Simulation summary

Calculations on Ti2SnSiO8 in Pmmm (at 16 GPa) with PBEsol yield a hole eff. mass (directional harmonic avg.) of 1.712 mₑ. With PBEsol, we obtain for NbMn2Al in Fm-3m a net spin moment of 0.50 μB per atom. With r2SCAN, we obtain for rutile RuO2 (+1% strain applied along the [001] axis) a mean density of states in a window of roughly ±0.2 eV centred on E_F of 0.468 states/eV per atom, an energy relative to the unstrained structure of 1.378 meV atom⁻¹ and an axial stress under uniaxial loading (tensile positive) of 4.385 GPa. Calculations on a free-standing 2D crystal of GeMoTe3 with HSEsol yield a net spin moment of 0.60 μB per atom. With PBE, we obtain for cubic Laves phase LuAl2 in Fd-3m an incompressibility of 84 GPa. Calculations on cubic perovskite KMnF3 in Pm-3m with PBE (remark: not the ground state) yield a maximum local spin moment of 4.323 Bohr magnetons. Experimentally, it has an ordered moment of 5 μB (perovskite, for Mn). With LDA, we obtain for hexagonal Ni2In in P63/mmc (remark: doubtful: the average over energy may be far from the value at the Fermi level itself, and can even change the other way) a mean density of states in a window of roughly ±0.2 eV centred on E_F of 0.665 states/eV per atom. Calculations on trigonal K2Sn2CS in P3m1 ([1-100]–[0001] shear strain: +6.75%) with PBEsol yield a mean density of states in a window of roughly ±0.2 eV centred on E_F of 0.724 states/eV per atom. Calculations on tetragonal Ba2ZrSnO6 in P4/mmm (+1% strain applied along the [110] axis) with PBEsol yield an energy relative to the unstrained structure of 1.056 meV atom⁻¹ and an axial stress under uniaxial loading (tensile positive) of 2.494 GPa. Calculations on rhombohedral SnSi4C5 in R3m with GFN1-xTB (tight binding) yield an effective mass of electrons of 0.66 mₑ. With PET-MAD-S 1.6 (machine-learned potential), we obtain for trigonal TiNbCN in P3m1 a formation energy per atom of -0.91 eV per atom. Calculations on In2GeSiO7 in Cm with r2SCAN yield a theoretical bandgap energy of 3.17 eV.